{"formula": "amorphous HfO2 film surface with an areal OH density of 6.7/nm²", "case": "reaction [C4H7O2]* + Hf(NMe2)4 → NMe2* + [C4H7O2]Hf(NMe2)3* (Hf(NMe2)4 = tetrakis(dimethylamido)hafnium) at a full inhibitor layer of butanoic acid (bound by nPrCOOH + OH* → C4H7O2* + H2O; 5.0 per nm²), 1.19 nm² cell, gas at 10 Pa", "xc": "transition-state theory on r2SCAN+rVV10", "remark": "not checked against measurements; from a constrained structure, not a true saddle; one patch of a glass that a learned potential made; the final products' energy is unknown; with estimated vibrations", "log10 of the net turnover frequency in s⁻¹ at 150 °C, neglecting competing reactions": -38.9, "log10 of the net turnover frequency in s⁻¹ at 250 °C, neglecting competing reactions": -32.9, "log10 of the net turnover frequency in s⁻¹ at 350 °C, neglecting competing reactions": -28.9}
{"formula": "wurtzite-type CoO(0001) surface with a bridging OH coverage of 5.7 nm⁻² (model of the native oxide of Co)", "case": "reaction Mo(cht)(CO)3 → Mo(cht)(CO)2* + CO (Mo(cht)(CO)3 = tricarbonyl(cycloheptatriene)molybdenum), 1.40 nm² cell, gas at 10 Pa", "xc": "transition-state theory on rev-vdW-DF2//r2SCAN+rVV10", "remark": "this method missed its lab check on sticking probabilities; an approximate top, which may be no true saddle; includes a rearrangement of the surface; the adsorbed molecule has a nearly broken bond; the saddle may be that of another motion; this method nearly closes the oxide's gap", "log10[k(250 °C)/s⁻¹] for the adsorbed precursor state reacting": 6.2}
{"formula": "amorphous SiO2 film surface with an areal OH density of 4.1/nm²", "case": "tris(cyclopentadienyl)lanthanum adsorbed on a full inhibitor layer of (dimethylamino)trimethylsilane (bound by SiMe3(NMe2) + H* → SiC3H9* + C2H7N; 2.8 per nm²), 1.45 nm² cell, gas at 10 Pa", "xc": "transition-state theory on ωB97M-V//r2SCAN+rVV10", "remark": "not checked against measurements; one patch of a glass that a learned potential made; the slab has a lower form; with estimated vibrations", "log10 θ_mol,eq (fractional, non-reactive) at 250 °C": -5.0}
{"formula": "bare TiN(100)", "case": "SiH3(NSi2H6) adsorbed on a full inhibitor layer of butanethiol (bound by BuSH → C4H9S* + ½ H2; 5.6 per nm²), less one molecule per cell,, 1.78 nm² cell", "xc": "rev-vdW-DF2//r2SCAN+rVV10", "remark": "not checked against measurements; its electronic state is in doubt; the reference layer relaxed to a lower form", "non-dissociative adsorption energy (negative if bound) [eV]": -0.38}
{"formula": "clean (110) facet of W", "case": "reaction Si2Cl6 → Si(SiCl3)Cl2* + Cl* at a full inhibitor layer of butanethiol (bound by BuSH → C4H9S* + ½ H2; 6.1 per nm²), less one molecule per cell,, 1.48 nm² cell, gas at 10 Pa", "xc": "transition-state theory on optB88-vdW//r2SCAN+rVV10", "remark": "not checked against measurements; from a constrained structure, not a true saddle; other bonds change too; the reference layer relaxed to a lower form; the top may be a constrained point on the way into the layer; with estimated vibrations", "log10 of the reverse rate constant in s⁻¹ at 400 °C": 8.0}
{"formula": "bare Ru(0001)", "case": "(cyclopentadienyl)tris(dimethylamido)hafnium adsorbed on a full inhibitor layer of benzenethiol (bound by PhSH → C6H5S* + ½ H2; 1.9 per nm²), 1.57 nm² cell", "xc": "r2SCAN+rVV10", "remark": "not checked against measurements", "non-dissociative adsorption energy (negative if bound) [eV]": -0.92}
{"formula": "clean (110) facet of Mo", "case": "reaction MoO2Cl2 → MoO2Cl2* (between the inhibitors) at a full inhibitor layer of 1-octanethiol (bound by OctSH → C8H17S* + ½ H2; 5.9 per nm²), less one molecule per cell,, 1.54 nm² cell, gas at 10 Pa", "xc": "transition-state theory on optB88-vdW//r2SCAN+rVV10", "remark": "not checked against measurements; from a constrained structure, not a true saddle; the reference layer relaxed to a lower form; the top may be a constrained point on the way into the layer; with estimated vibrations", "Arrhenius activation energy at 400 °C, relative to the adsorbed state [eV]": 0.46, "log10[k(400 °C)/s⁻¹] for the adsorbed precursor state reacting": 8.7, "log10 of the reverse rate constant in s⁻¹ at 400 °C": -5.1, "log10 of the reaction probability per surface collision at 400 °C": -3.1}
{"formula": "amorphous MoO3 surface bearing 4.1 OH groups per square nanometer, a model of the native oxide on Mo metal", "case": "reaction MoCl5 → MoCl4* + Cl* at a full inhibitor layer of bis(dimethylamino)dimethylsilane (bound by SiMe2(NMe2)2 + H* → SiC4H12N* + C2H7N; 2.0 per nm²), 1.46 nm² cell, gas at 10 Pa", "xc": "transition-state theory on HSE06-D3(BJ)//r2SCAN+rVV10", "remark": "not checked against measurements; a structure isn't fully relaxed; an unconfirmed saddle; its electronic state is in doubt; one patch of a glass that a learned potential made; with estimated vibrations", "log10[k(400 °C)/s⁻¹] for the adsorbed precursor state reacting": 9.8}